Q: What does hybrid DFT (HSE06) give for CoMnVS4 (Cm) (spins parallel)?
A: The maximum local spin moment is 3.186 μB.